P4/nmm BiOF(001)/Fd-3m Si(110) heterojunction, lattice match 2 by r2SCAN+rVV10 with HSE06 band edges -> valence offset (film less substrate) -3.40 eV, conduction offset (film less substrate) -0.315 eV
Bi(01-12)/1L-MoSe₂ contact by r2SCAN+rVV10 -> unrelaxed work of separation 0.355 J/m², spacing 3.39 Å, work function of the contact 4.09 eV, change of vacuum level on adding the sheet 0.260 eV